| Crystal | System | Method | Remark | Result |
|---|---|---|---|---|
| amorphous Ga-Zn-O with Ga:Zn = 1:5 | O atom (bonded to 4 Zn; 3.11 Å from the defect) at an O vacancy holding one H (charge +1; as H on metal; the missing O was bonded to 1 Ga and 2 Zn; nearest metals Zn at 1.7 Å, Zn at 1.9 Å, Ga at 2.4 Å, Zn at 2.8 Å and Zn at 2.8 Å) | HSE06 on r²SCAN geometries | such values missed their lab check; a learned potential made the glass; the sign means little, as η is near 1 | ¹⁷O quadrupolar coupling constant C_Q 2.28 MHz |
| amorphous InGaZnO4 (cooled at 270 K/ps) | O atom (bonded to 2 In and 1 Zn; 2.28 Å from the defect) at an O vacancy with one H 4.6 Å away (charge +1; as H on metal; the missing O was bonded to 1 In and 3 Zn; the metals nearest to the vacant site are Zn at 1.9 Å, Zn at 2.3 Å, In at 2.6 Å, Zn at 2.9 Å and Ga at 3.2 Å) | HSE06 on r²SCAN geometries | such values missed their lab check; a learned potential made the glass; includes a lasting rearrangement of the glass | ¹⁷O quadrupolar coupling constant C_Q 6.05 MHz |
| amorphous Ga-Zn oxide (Ga:Zn = 1:2) | O atom (bonded to 1 Ga and 2 Zn at 1.84 to 2.01 Å), defect-free, quenched sample 7 | LAK on r²SCAN geometries | such values missed their lab check; a learned potential made the glass | ¹⁷O quadrupolar coupling constant C_Q -3.62 MHz |
| amorphous In-Zn-O with In:Zn = 1:2 | O atom (bonded to 2 In and 2 Zn; 2.87 Å from the defect) (the lower in coupling of 2 such) at an O vacancy holding one H (charge -1; as H on metal; the missing O was bonded to 2 In and 2 Zn; nearest metals Zn at 1.9 Å, In at 2.1 Å, Zn at 2.4 Å, In at 2.5 Å and Zn at 2.9 Å) | LAK on r²SCAN geometries | such values missed their lab check; a learned potential made the glass; it may ionize in a larger cell; metals trap two of the electrons, and in HSE06 such forms are almost never as stable as charge +1; includes a lasting rearrangement of the glass | ¹⁷O quadrupolar coupling constant C_Q -2.31 MHz |
| amorphous In-Zn-O with In:Zn = 2:1 | O atom (bonded to 3 In; 3.41 Å from the defect) at interstitial H (charge -1; as H on metal; nearest metals In at 1.8 Å, In at 1.9 Å, In at 3.0 Å, In at 3.4 Å and Zn at 3.7 Å) | r2SCAN | such values missed their lab check; a learned potential made the glass; usually not the lowest form at this charge; includes a lasting rearrangement of the glass | ¹⁷O quadrupolar coupling constant C_Q 6.17 MHz; η (EFG) 0.31 |
| amorphous In-Ga-O with In:Ga = 1:2 | O atom (bonded to 3 In and 1 Ga at 2.10 to 2.28 Å), quenched structure 4, no defects | r²SCAN with semicore states | such values missed their lab check; a learned potential made the glass | ¹⁷O quadrupolar coupling constant C_Q 3.65 MHz |
| amorphous In-Ga-Zn oxide (In:Ga:Zn = 1:3:2) | O atom (bonded to 2 Ga and 1 Zn; 2.93 Å from the defect) at interstitial H (charge +1; as a hydroxyl; nearest metals Ga at 2.3 Å, Zn at 2.4 Å, Zn at 2.5 Å, Zn at 2.7 Å and Ga at 2.9 Å) | r2SCAN | such values missed their lab check; a learned potential made the glass; includes a lasting rearrangement of the glass | ¹⁷O quadrupolar coupling constant C_Q 4.49 MHz; η (EFG) 0.83 |
| amorphous In-Ga-Zn oxide (In:Ga:Zn = 3:1:1) | O atom (bonded to 3 In; 3.45 Å from the defect) at an O vacancy holding two H (charge 0; as two H on metals; the missing O was bonded to 4 In; nearest metals In at 2.1 Å, In at 2.2 Å, In at 2.4 Å, In at 2.6 Å and In at 3.8 Å) | r2SCAN | such values missed their lab check; a learned potential made the glass; the structure isn't a minimum in HSE06 | ¹⁷O quadrupolar coupling constant C_Q 5.53 MHz; η (EFG) 0.51 |
| a-InGaZnO (In:Ga:Zn = 3:1:2) | O atom (bonded to 2 In and 2 Zn; 3.30 Å from the defect) at an O vacancy (charge 0; the missing O was bonded to 1 In and 2 Zn; nearest metals Zn at 1.7 Å, Zn at 1.8 Å, In at 1.8 Å, In at 3.2 Å and Ga at 3.5 Å) | LAK on r²SCAN geometries | such values missed their lab check; a learned potential made the glass | ¹⁷O quadrupolar coupling constant C_Q 2.55 MHz |
| a-InGaZnO (In:Ga:Zn = 1:2:1) | O atom (bonded to 1 In, 2 Ga and 1 Zn; to 2 Ga and 1 Zn without the defect; 2.00 Å from the defect) at an O vacancy with one H 3.3 Å away (charge -1; as H on metal; the missing O was bonded to 2 Ga and 1 Zn; the metals nearest to the vacant site are In at 1.5 Å, Ga at 1.8 Å, Zn at 2.1 Å, In at 3.2 Å and Ga at 3.3 Å) | HSE06 on r²SCAN geometries | such values missed their lab check; a learned potential made the glass; metals trap two of the electrons, and in HSE06 such forms are almost never as stable as charge +1 | ¹⁷O quadrupolar coupling constant C_Q 3.60 MHz |
| amorphous In-Ga-O with In:Ga = 1:5 | O atom (bonded to 3 Ga at 1.79 to 1.98 Å), quenched structure 5, no defects | LAK on r²SCAN geometries | such values missed their lab check; a learned potential made the glass; the sign means little, as η is near 1 | ¹⁷O quadrupolar coupling constant C_Q 3.86 MHz |
| a-InGaZnO (In:Ga:Zn = 5:1:6) | O atom (bonded to 2 In and 1 Zn; 3.27 Å from the defect) at interstitial H (charge -1; as a hydroxyl; nearest metals Zn at 2.4 Å, Zn at 2.4 Å, In at 2.6 Å, In at 2.7 Å and Ga at 3.1 Å) | LAK on r²SCAN geometries | such values missed their lab check; a learned potential made the glass; it may ionize in a larger cell; metals trap two of the electrons, and in HSE06 such forms are almost never as stable as charge +1; the sign means little, as η is near 1 | ¹⁷O quadrupolar coupling constant C_Q 3.35 MHz |